When Al on Ge's site next to N on Ge's site in diamond-cubic Ge (Fd-3m) (at the measured lattice, charge -1, spin 1/2, about Cs symmetry, nucleus: Ge with 4 Ge at 2.45 Å, 4.05 Å from the atom with the most spin, mean of 2 alike) is calculated with PBEsol on HSE06 geometries (remark: this charge is never the stable one; the isotropic part lacks core polarization), the isotropic ⁷³Ge hyperfine coupling a is -11.4 MHz and the axial ⁷³Ge hyperfine coupling b (A∥ = a + 2b) is -1.63 MHz.